crystal & symmetry & system & functional & modulus of rigidity (Hill average) [GPa] & polycrystalline Young's modulus (Hill) [GPa] & polycrystalline Poisson's ratio ν (Hill average) & polycrystalline P-wave velocity [km/s] & shear sound speed (polycrystalline) [km/s] & elastic-constant Debye temperature TD [K] \\
\hline
CaLaPt2Si4 & Amm2 & on the lattice of CaLaNi2Si4 & PET-OMat-S (machine-learned potential) & 57.50 & 154.5 & 0.343 & 5.460 & 2.667 & 343.6 \\